Simulation summary

formula & case & theory & remark & result \\
\hline
O vacancy with 2 added H atoms near the amorphous HfO$_{2}$/amorphous Al$_{2}$O$_{3}$ interface & 0.1 Å into the amorphous Al2O3 from interface 1 & r2SCAN meta-GGA & one site in one model; a nearby site is lower; a lower state of another sort isn't counted; not checked against measurements & binding energy (positive if bound) relative to 2 free H atoms (charge +1 before and after) 4.48 eV \\
an O vacancy with added 2 H near the interface of amorphous HfO2 on amorphous SiO2 (model 2) & 1.0 Å into the amorphous HfO2 from interface 1 & r2SCAN meta-GGA & one site in one model; not checked against measurements & binding energy (positive if bound) relative to 2 free H atoms (charge +1 before and after) 4.17 eV; binding energy (positive if bound) relative to 2 free H atoms (charge 0 before and after) 6.37 eV; binding energy (positive if bound) relative to 2 free H atoms (Fermi level at the CBM of amorphous HfO2) 6.37 eV \\
an As vacancy with added 2 H near the interface of Al2O3 on cation-terminated In0.5Ga0.5As(001) & 2.0 Å into the In0.5Ga0.5As from interface 1, the upper cation-terminated (001) face of In0.5Ga0.5As against Al2O3 & HISS & one site in one model; includes a wider rearrangement of the stack; not checked against measurements & binding energy (positive if bound) relative to 2 free H atoms (charge +1 before and after) 4.44 eV; binding energy (positive if bound) relative to 2 free H atoms (charge 0 before and after) 4.47 eV; binding energy (positive if bound) relative to 2 free H atoms (charge -1 before and after) 4.48 eV; binding energy (positive if bound) relative to 2 free H atoms (Fermi level at mid-gap of In0.5Ga0.5As) 4.44 eV; binding energy (positive if bound) relative to 2 free H atoms (Fermi level at the CBM of In0.5Ga0.5As) 4.48 eV \\
O vacancy with 2 added H atoms near the amorphous Al$_{2}$O$_{3}$/amorphous SiO$_{2}$ interface & 2.6 Å into the amorphous Al2O3 from interface 1 & HSE06 hybrid DFT & one site in one model; a nearby site is lower; a lower state of another sort isn't counted; a lower structure may be missing; the passivant doesn't stay bonded at the defect; an unsure charge correction; not checked against measurements & binding energy (positive if bound) relative to 2 free H atoms (Fermi level at the VBM of amorphous Al2O3) 9.24 eV \\
V_S–2H complex near the a-HfO$_{2}$/monolayer WS$_{2}$ interface & 1.5 Å into the monolayer WS2 from interface 1 & HISS & one site in one model; not checked against measurements & binding energy (positive if bound) relative to 2 free H atoms (charge -1 before and after) 5.00 eV; binding energy (positive if bound) relative to 2 free H atoms (charge -2 before and after) 4.84 eV \\
V_N–2H complex near the Al$_{2}$SiO$_{5}$/GaN(0001) interface & 1.5 Å into the GaN from interface 1, the Ga face, (0001), of GaN against Al2SiO5 & HISS & one site in one model; the defect moves or rebonds away from this site; includes a wider rearrangement of the stack; the passivant doesn't stay bonded at the defect; an unsure charge correction; not checked against measurements & binding energy (positive if bound) relative to 2 free H atoms (Fermi level at the VBM of GaN) 7.15 eV \\
V_N–2H complex near the Al$_{2}$O$_{3}$/Al$_{0.25}$Ga$_{0.75}$N(0001) interface & 1.5 Å into the Al0.25Ga0.75N from interface 1, the Ga face, (0001), of Al0.25Ga0.75N against Al2O3 & r2SCAN meta-GGA & one site in one model; the defect moves or rebonds away from this site; not checked against measurements & binding energy (positive if bound) relative to 2 free H atoms (charge +1 before and after) 3.66 eV; binding energy (positive if bound) relative to 2 free H atoms (Fermi level at the CBM of Al0.25Ga0.75N) 4.58 eV \\
O vacancy with added 2 H near the interface of amorphous Al2O3 on ZnO(11-20) & 0.5 Å into the amorphous Al2O3 from interface 1 & HSE06 hybrid DFT & one site in one model; not checked against measurements & binding energy (positive if bound) relative to 2 free H atoms (charge 0 before and after) 5.38 eV \\